{"formula": "Al4 As5 Ga2 Sb1", "sg": "R3", "case": "Zn(Ga) (next to 4 As), 1 in 8", "xc": "r²SCAN", "a [Å]": 7.024, "length of lattice vector c [Å]": 20.06, "average bond length at the dopant site (4 nearest neighbors) [Å]": 2.471, "change in average atomic volume [%]": -0.123}
{"formula": "CaMgLa2", "sg": "P4mm", "case": "(110) surface, 5.2 Å film", "xc": "BEEF-vdW", "electronic density of states near the Fermi level (within about 0.2 eV) [states/eV per atom]": 1.558}
{"formula": "3R-CuGaO2(10-10)", "case": "5.1 Å film", "xc": "vdW-DF2", "remark": "doubtful: it includes the strain energy of another functional's geometry", "γ_surf [J m⁻²]": 1.24}
{"formula": "Au2 Ga1 Mg1", "sg": "P63/mmc", "xc": "r2SCAN+D3(BJ)+SOC", "electronic density of states near the Fermi level (within about 0.4 eV) [states/eV per atom]": 0.206}
{"formula": "CsRb4I5", "sg": "Immm", "case": "Te substituting for I (site 1 of 3), 1 in 15", "xc": "r²SCAN", "net magnetic moment of the simulation cell (spin only) [μ_B]": 1}
{"formula": "Fe1 Ga1 Ge1", "sg": "Fddd", "case": "Sn(Ge), 25% Sn", "xc": "HSE03", "electronic density of states near the Fermi level (within about 0.4 eV) [states/eV per atom]": 0.355, "DOS spin polarization near EF [%]": -6.92, "net magnetic moment of the simulation cell (spin only) [μ_B]": 10.45, "highest spin moment of any atom [μ_B]": 2.959}
{"formula": "Ga1 Ir1 Zr4", "sg": "I422", "xc": "WC", "electronic density of states near the Fermi level (within about 0.2 eV) [states/eV per atom]": 0.950}
{"formula": "B3 BeTe", "experiment": "bulk modulus 66.8 GPa", "xc": "MACE-MPA-0 (machine-learned potential)", "bulk modulus K [GPa]": 66}